DFT results

r2SCAN run on AuSnAs (space group C2, #5), (100)-oriented surface, thickness t = 13.3 Å finished: surface energy σ = 0.50 J/m2
PBEsol run on Y3IrO (space group Cmcm, #63), (100)-oriented surface, thickness t = 3.7 Å finished: surface energy σ = 0.93 J/m2
HSE12s+SOC run on LaYCu2Si2 (space group P-3m1, #164), (11-20)-oriented surface, thickness t = 8.3 Å (remark: doubtful: it includes the strain energy of another functional's geometry) finished: surface energy σ = 1.44 J/m2
HSE06 run on Ni2AuZn (space group Pmmn, #59), (100)-oriented surface, thickness t = 4.2 Å (remark: doubtful: it includes the strain energy of another functional's geometry) finished: surface energy σ = 1.37 J/m2
HSE06 run on Ga2SnBi2 (space group I4/mmm, #139), (101)-oriented surface, thickness t = 11.2 Å (remark: doubtful: it includes the strain energy of another functional's geometry) finished: surface energy σ = 0.34 J/m2
PET-OMat-S (machine-learned potential) run on Ti5Mn4Cu (space group P4/mmm), (101) surface, 11.6 Å film finished: surface energy σ = 2.16 J/m2
WC run on Cs2AuH5 (space group I4mm, #107), (100)-oriented surface, thickness t = 15.5 Å (remark: doubtful: it includes the strain energy of another functional's geometry) finished: surface energy σ = 0.14 J/m2
PBEsol run on CaMg5P4 (space group P-3m1, #164), (11-20)-oriented surface, thickness t = 4.2 Å finished: surface energy σ = 0.88 J/m2
PBEsol run on AuAgIn (space group I4mm, #107), (110)-oriented surface, thickness t = 12.6 Å finished: surface energy σ = 0.57 J/m2
r2SCAN run on tetragonal BaO2, (100)-oriented surface, thickness t = 9.4 Å finished: surface energy σ = 1.15 J/m2
r²SCAN+SOC run on Ti3MoCu2 (space group P4/mmm), (110) surface, 4.4 Å film finished: surface energy σ = 2.03 J/m2
PET-OMat-S (machine-learned potential) run on PtCu2 (space group I4_1/amd, #141), (001)-oriented surface, thickness t = 11.1 Å finished: surface energy σ = 1.73 J/m2